First-principles data

With r2SCAN-D4/SMD//B3LYP-D4 with no outer waters, we obtain for the aqueous conversion of [Cu(C2O4)(H2O)]⁻ (distorted T-shaped, singlet, ligand bound by 2 carboxyl O) to [Cu(C2O4)(H2O)2]⁻ (tetrahedral, singlet, ligand bound by 2 carboxyl O) (balanced by liquid water; ligand, in any protonation state: oxalate) (remark: not checked against measurements) a standard Gibbs free energy change at 25 °C of 12.4 kJ mol⁻¹. With ωB97M-V/SMD//B3LYP-D4 with no outer waters, we obtain for the aqueous conversion of [La(HO2)3(H2O)3] (roughly tricapped trigonal prismatic, singlet, ligand bound by 3 O and 3 OH, protonated at coordinated O ×3) to [La(HO2)3(H2O)3] (dodecahedral, singlet, ligand bound by 3 O and 2 OH, protonated at O and coordinated O ×2) (ligand, in any protonation state: peroxide) (remark: not checked against measurements) a standard Gibbs free energy change at 25 °C of 21.0 kJ mol⁻¹. Calculations on the aqueous conversion of [Ga(HO2)(OH)(H2O)4]⁺ (octahedral, singlet, ligand bound by 1 O, protonated at O) to [Ga(HO2)(OH)(H2O)3]⁺ (trigonal bipyramidal, singlet, ligand bound by 1 O, protonated at O) (balanced by liquid water; ligand, in any protonation state: peroxide) with ωB97M-V/SMD//B3LYP-D4 with no outer waters (remark: not checked against measurements) yield a standard Gibbs free energy change at 25 °C of 11.7 kJ mol⁻¹. With ωB97M-V/SMD//B3LYP-D4 with no outer waters, we obtain for the aqueous conversion of [CoF(OH)(H2O)4] (octahedral, quartet) to [CoF(OH)(H2O)2] (tetrahedral, quartet) (balanced by liquid water) (remark: not checked against measurements) a standard Gibbs free energy change at 25 °C of -3.4 kJ mol⁻¹. With r2SCAN-D4/SMD//B3LYP-D4 with no outer waters, we obtain for the aqueous conversion of [CdCl3(H2O)3]⁻ (distorted octahedral, singlet) to [CdCl3(H2O)2]⁻ (trigonal bipyramidal, singlet) (balanced by liquid water) (remark: not checked against measurements) a standard Gibbs free energy change at 25 °C of -13.6 kJ mol⁻¹. With LC-ωPBE-D3(BJ)/SMD//B3LYP-D4 with no outer waters, we obtain for the aqueous conversion of [TaCl2(OH)4]⁻ (octahedral, singlet) to [TaOCl2(OH)2(H2O)]⁻ (octahedral, singlet) (balanced by liquid water) (remark: not checked against measurements) a standard Gibbs free energy change at 25 °C of 9.5 kJ mol⁻¹. With r2SCAN-D4/SMD//B3LYP-D4 with no outer waters, we obtain for the aqueous conversion of [Zn(NH3)(OH)(H2O)3]⁺ (trigonal bipyramidal, singlet) to [Zn(NH3)(OH)(H2O)2]⁺ (tetrahedral, singlet) (balanced by liquid water) (remark: not checked against measurements) a standard Gibbs free energy change at 25 °C of 1.5 kJ mol⁻¹. With r2SCAN-D4/SMD//B3LYP-D4 with no outer waters, we obtain for the aqueous conversion of [Y(C6H5O7)(H2O)5] (dodecahedral, singlet, ligand bound by 1 alcohol OH and 2 carboxyl O, protonated at coordinated alcohol O) to [Y(C6H5O7)(H2O)4] (capped trigonal prismatic, singlet, ligand bound by 1 alcohol OH and 2 carboxyl O, protonated at coordinated alcohol O) (balanced by liquid water; ligand, in any protonation state: citrate) (remark: not checked against measurements) a standard Gibbs free energy change at 25 °C of 14.9 kJ mol⁻¹. With PBE0-D3(BJ)/SMD//B3LYP-D4 with no outer waters, we obtain for the aqueous conversion of [VO2F2]⁻ (tetrahedral, singlet) to [VO2F2(H2O)2]⁻ (octahedral, singlet) (equation balanced using liquid H2O) (remark: not checked against measurements) a standard Gibbs free energy change at 25 °C of 44.7 kJ mol⁻¹. Calculations on the aqueous conversion of [CdF2(H2O)4] (distorted octahedral, singlet) to [CdF2(H2O)2] (tetrahedral, singlet) (equation balanced using liquid H2O) with PBE0-D3(BJ)/SMD//B3LYP-D4 with no outer waters (remark: not checked against measurements) yield a standard Gibbs free energy change at 25 °C of -4.5 kJ mol⁻¹. Calculations on the aqueous conversion of [Bi(NH3)5(H2O)2]³⁺ (distorted pentagonal bipyramidal, singlet) to [Bi(NH3)5]³⁺ (square pyramidal, singlet) (equation balanced using liquid H2O) with LC-ωPBE-D3(BJ)/SMD//B3LYP-D4 with no outer waters (remark: not checked against measurements) yield a standard Gibbs free energy change at 25 °C of -13.8 kJ mol⁻¹. With PBE0-D3(BJ)/SMD//B3LYP-D4 with no outer waters, we obtain for the aqueous conversion of [Cu(H2O)4]⁺ (tetrahedral, singlet) to [Cu(H2O)3]⁺ (T-shaped, singlet) (equation balanced using liquid H2O) (remark: not checked against measurements) a standard Gibbs free energy change at 25 °C of -3.8 kJ mol⁻¹. With PBE0-D3(BJ)/SMD//B3LYP-D4 with no outer waters, we obtain for the aqueous conversion of [Bi(C2H6O7P2)(H2O)6]⁺ (dodecahedral, singlet, ligand bound by 2 phosphoryl O, protonated at alcohol O and phosphoryl O ×2) to [Bi(C2H6O7P2)(H2O)4]⁺ (octahedral, singlet, ligand bound by 2 phosphoryl O, protonated at alcohol O and phosphoryl O ×2) (balanced by liquid water; ligand, in any protonation state: 1-hydroxyethane-1,1-diphosphonate) (remark: not checked against measurements) a standard Gibbs free energy change at 25 °C of -8.6 kJ mol⁻¹. With ωB97M-V/SMD//B3LYP-D4 with 12 explicit outer waters and a learned potential's vibrations, we obtain for the aqueous conversion of [Ga(C6H5O2)(H2O)4]²⁺ (octahedral, singlet, ligand bound by 1 phenolic O and 1 phenolic OH, protonated at coordinated phenolic O) to [Ga(C6H5O2)(H2O)5]²⁺ (octahedral, singlet, ligand bound by 1 phenolic O, protonated at phenolic O) (balanced by liquid water; ligand, in any protonation state: catecholate) (remark: not checked against measurements; unsure by about 10 kJ/mol) a standard Gibbs free energy change at 25 °C of 18.0 kJ mol⁻¹. Calculations on the aqueous conversion of [NiF3(OH)(H2O)2]²⁻ (distorted octahedral, triplet) to [NiF3(OH)(H2O)]²⁻ (square pyramidal, triplet) (balanced by liquid water) with r2SCAN-D4/SMD//B3LYP-D4 with no outer waters (remark: not checked against measurements; a species may have a lower form) yield a standard Gibbs free energy change at 25 °C of 5.1 kJ mol⁻¹. With r2SCAN-D4/SMD//B3LYP-D4 with no outer waters, we obtain for the aqueous conversion of [Mn(HO2)2(H2O)4]⁺ (octahedral, quintet, ligand bound by 2 O, protonated at O ×2) to [Mn(HO2)2(H2O)3]⁺ (square pyramidal, quintet, ligand bound by 2 O, protonated at O ×2) (balanced by liquid water; ligand, in any protonation state: peroxide) (remark: not checked against measurements) a standard Gibbs free energy change at 25 °C of 14.8 kJ mol⁻¹.